- wurtzite GaN (P63mc), defect pair of an As substitutional on N and a Fe substitutional on Ga, charge +2, spin 5/2, about Cs symmetry, nucleus: Ga with 4 N at 1.95 to 1.96 Å, 5.81 Å from the atom with the most spin: PBEsol on HSE06 geometries (remark: a state with opposed spins is lower; not HSE06's ground state; not a gapped ground state in this method) ⁶⁹Ga quadrupole coupling constant 3.48 MHz, spin density integrated over the atom's Voronoi cell 0.000 electrons